Calculated properties

* (-111)-oriented monoclinic HfO2 after surface hydroxylation (2.3 × 10¹⁴ terminal and 2.3 × 10¹⁴ bridging OH groups/cm²), Ru atom (in C7H9Ru; bonded to 5 C, and to 3 O and Hf of the surface) of the adsorbed product of the step O-H* + Ru(EtCp)(dmpd) → O-Ru(EtCp)* + Hdmpd (dmpd = 2,4-dimethylpentadienyl), adsorbate coverage of 0.76 per nm²: r2SCAN+rVV10 (remark: the product may have lower forms) shortest bond length Ru-C 2.11 Å, longest bond length Ru-C 2.15 Å, shortest bond length Ru-O (to the surface) 2.09 Å, longest bond length Ru-O (to the surface) 2.26 Å, bond length Ru-Hf (to the surface) 2.78 Å, height above the adsorbate-free surface's top heavy atom 0.6 Å
* uncovered (111) face of platinum, Ru atom (in C10H9Ru; bonded to 10 C, and to Pt of the surface) of the adsorbed product of the step RuCp2 → C10H9Ru* + H* (RuCp2 dissociates at a C-H bond of a ring), adsorbate coverage of 0.94 per nm²: r2SCAN+rVV10 (remark: the program warned about the relaxation's electronic state; the product may have lower forms) shortest bond length Ru-C 2.15 Å, longest bond length Ru-C 2.32 Å, bond length Ru-Pt (to the surface) 3.03 Å, height above the adsorbate-free surface's top heavy atom 3.2 Å
* bare Ru(0001), Ru atom (in C5H5Ru; bonded to 5 C, and to 3 Ru of the surface) of the adsorbed product of the step RuCp2 → Ru(C5H5)* + C5H5*, coverage 0.99 per nm²: r2SCAN+rVV10 (remark: the product may have lower forms) shortest bond length Ru-C 2.27 Å, longest bond length Ru-C 2.29 Å, shortest bond length Ru-Ru (to the surface) 2.42 Å, longest bond length Ru-Ru (to the surface) 2.47 Å, height above the adsorbate-free surface's top heavy atom 1.8 Å
* clean RuAl(110) surface, Ru atom (in C12H13Ru; bonded to 7 C, and to 2 Al and Ru of the surface) of reacted (benzene)(1,3-cyclohexadiene)ruthenium (split into C12H13Ru (on Al and Ru) and H (on Ru)), adsorbate coverage of 1.00 per nm²: r2SCAN+rVV10 (remark: other products may be lower) shortest bond length Ru-C 2.09 Å, longest bond length Ru-C 2.27 Å, shortest bond length Ru-Al (to the surface) 2.56 Å, longest bond length Ru-Al (to the surface) 2.73 Å, bond length Ru-Ru (to the surface) 3.01 Å, height above the adsorbate-free surface's top heavy atom 2.2 Å
* a-InGaZnO4 with OH coverage of 6.9 nm⁻², Ru atom (in a molecule with no bond to the surface; bonded to 10 C) of intact adsorbed Ru(EtCp)2, adsorbate coverage of 0.86 per nm²: r2SCAN+rVV10 (remark: one small patch, and a learned potential made the glass; the surface is metastable, as it has a lower form) shortest bond length Ru-C 2.17 Å, longest bond length Ru-C 2.21 Å, height above the adsorbate-free surface's top heavy atom 2.0 Å
* bare Cu(111), Ru atom (bonded to 7 C) of intact adsorbed tricarbonyl(1,3-cyclohexadiene)ruthenium, coverage 1.14 per nm²: r2SCAN+rVV10 (remark: at best metastable, as a reacted form is lower) shortest bond length Ru-C 1.87 Å, longest bond length Ru-C 2.45 Å, height above the adsorbate-free surface's top heavy atom 2.5 Å
* H–Si(100)(2×1) with one Si–H bond per dimer atom, Ru atom (in C5H5Ru; bonded to 5 C, and to 3 Si of the surface) of the adsorbed product of the step Si-H* + RuCp2 → Si-Ru(C5H5)* + CpH, adsorbate coverage of 0.85 per nm²: r2SCAN+rVV10 (remark: the product may have lower forms) shortest bond length Ru-C 2.15 Å, longest bond length Ru-C 2.24 Å, shortest bond length Ru-Si (to the surface) 2.37 Å, longest bond length Ru-Si (to the surface) 2.46 Å, height above the adsorbate-free surface's top heavy atom 1.2 Å
* bare (0001) surface of α-Al2O3, Ru atom (bonded to 10 C, and to Al of the surface) of intact adsorbed Ru(EtCp)2, adsorbate coverage of 0.73 per nm²: r2SCAN+rVV10 shortest bond length Ru-C 2.17 Å, longest bond length Ru-C 2.21 Å, bond length Ru-Al (to the surface) 2.96 Å, height above the adsorbate-free surface's top heavy atom 3.4 Å